We ran BLYP on NdVO4 (neodymium vanadate) [No. 141] and found that its ω_max(Γ) with LO-TO splitting is 896 cm⁻¹.
When 1T-titanium diselenide [No. 164] is calculated with r2SCAN+rVV10 (remark: the same as without the splitting, since it is a metal in r²SCAN+rVV10), the ω_max(Γ) with LO-TO splitting is 302 cm⁻¹.
We ran HSE06 on perovskite potassium copper trifluoride [No. 140] and found that its ω_max(Γ) with LO-TO splitting is 546 cm⁻¹.
When KV4O10 [No. 63] is calculated with r2SCAN+U, harmonic (remark: the same as without the splitting, since it is a metal in r²SCAN+U), the ω_max(Γ) with LO-TO splitting is 1079 cm⁻¹.
When corundum-type Mg4Ta2O9 [P-3c1] is calculated with r2SCAN, harmonic, the ω_max(Γ) with LO-TO splitting is 818 cm⁻¹.
When KEuGeS4 [No. 4] is calculated with r2SCAN+D4 (remark: the same as without the splitting, since it is a metal in r²SCAN+D4), the ω_max(Γ) with LO-TO splitting is 407 cm⁻¹.
We ran PBE0 on ZrSiS (zirconium silicon sulfide) [No. 129] (remark: the same as without the splitting, since it is a metal in PBE0) and found that its ω_max(Γ) with LO-TO splitting is 348 cm⁻¹.
When 211 MAX phase Ta2AlC is calculated with PBE (remark: the same as without the splitting, since it is a metal in PBE), the ω_max(Γ) with LO-TO splitting is 660 cm⁻¹.
When B1 calcium selenide is calculated with HSE06+D3, the ω_max(Γ) with LO-TO splitting is 279 cm⁻¹ and the ωLO(Γ) is 279 cm⁻¹. As measured, it has a zone-centre LO phonon of 220 cm⁻¹.
When SrFe2As2 (Sr-122) [No. 139] is calculated with AM05 (remark: the same as without the splitting, since it is a metal in AM05), the ω_max(Γ) with LO-TO splitting is 328 cm⁻¹.
We ran r2SCAN on B1 lithium fluoride and found that its ω_max(Γ) with LO-TO splitting is 659 cm⁻¹ and its ωLO(Γ) is 659 cm⁻¹. Experimentally, LiF (Fm-3m) has a zone-centre LO phonon of 685 cm⁻¹ (NaCl type, infrared reflection analysis).
We ran RPBE on anatase (titania) and found that its ω_max(Γ) with LO-TO splitting is 793 cm⁻¹.
We ran r2SCAN+rVV10 on rock-salt potassium iodide and found that its ω_max(Γ) with LO-TO splitting is 143 cm⁻¹ and its ωLO(Γ) is 143 cm⁻¹. Experimentally, it has a zone-centre LO phonon of 139 cm⁻¹ (cubic).
When fluorite-type strontium chloride [No. 225] is calculated with HSEsol, the ω_max(Γ) with LO-TO splitting is 231 cm⁻¹ and the ωLO(Γ) is 231 cm⁻¹. In the lab, SrCl2 (Fm-3m) shows a zone-centre LO phonon of 223 cm⁻¹ (fluorite, single crystal, 300 K, infrared reflectivity).
We ran HSEsol on scheelite-type BaMoO4 [I41/a] and found that its ω_max(Γ) with LO-TO splitting is 949 cm⁻¹.
We ran PBE+D3 on rock-salt silver(I) fluoride (remark: the same as without the splitting, since it is a metal in PBE+D3) and found that its ω_max(Γ) with LO-TO splitting is 181 cm⁻¹. In experiments on it, the zone-centre LO phonon is 9.6 THz (NaCl structure).
When Ta3N5 (tantalum(V) nitride) [No. 63] is calculated with revPBE+D3, the ω_max(Γ) with LO-TO splitting is 947 cm⁻¹.
We ran r2SCAN0 on Ca(OH)2 (slaked lime) [No. 164] and found that its ω_max(Γ) with LO-TO splitting is 3937 cm⁻¹.
We ran revPBE on layered LiCoO2 [R-3m] and found that its ω_max(Γ) with LO-TO splitting is 600 cm⁻¹.
We ran HSE06+D3 on alpha-chromium(III) oxide and found that its ω_max(Γ) with LO-TO splitting is 770 cm⁻¹.
When CdSiP2 (cadmium silicon phosphide) [No. 122] is calculated with HSE06+D3, the ω_max(Γ) with LO-TO splitting is 539 cm⁻¹.
We ran revPBE+D3 on Ba3V2O8 [R-3m] and found that its ω_max(Γ) with LO-TO splitting is 908 cm⁻¹.
When hcp zinc [No. 194] is calculated with r2SCAN, harmonic (remark: the same as without the splitting, since it has no polar mode), the ω_max(Γ) with LO-TO splitting is 151 cm⁻¹.
We ran PBEsol on chalcostibite copper antimony disulfide [No. 62] and found that its ω_max(Γ) with LO-TO splitting is 343 cm⁻¹.